Computed values

[r²SCAN] La2O3 (space group C2/m, no. 12), (20-1) face: surface energy per unit area = 0.49 J/m^2